First-principles data

Calculations on B2 NbRu with GGA-PBE yield a formation enthalpy of -0.16 eV atom⁻¹.